Simulation summary

gas-phase oxidative addition MoCp2 + N2H4 → Mo(NH2)2Cp2 by ωB97X-D3(BJ) → N-N distance (broken bond, in the product) 2.56 Å, N-N Mayer bond order (broken bond, in the product) 0.00, Mo-N distance (new bond in the product) 2.07 Å, Mo-N Mayer bond order (new bond in the product) 1.00, Hirshfeld charge on the Mo in the product 0.58 e